Computed values

Al<sub>3</sub>InAs<sub>2</sub>Sb<sub>2</sub> in #115, neutral As-on-Al antisite (next to 2 As and 2 Sb), 32-atom cell, from the pure elements; r²SCAN+SOC (remark: doubtful: it includes the strain energy of another functional's geometry); defect formation energy: 2.04 eV
TaW3S5Se3 in Pm, neutral W vacancy (next to 2 S and 4 Se), 24-atom cell, from the pure elements; r²SCAN+D3(BJ); defect formation energy: 4.10 eV